Calculated properties

compound  functional  remark  preferred charge state when the Fermi level lies at the middle of the band gap [e]  stable charge state, max. [e]  lowest thermodynamically stable charge state [e]
Zr_Se defect in a free-standing 2H-WSe2 monolayer  HSE  a charge is only barely stable  0.00  1  0.00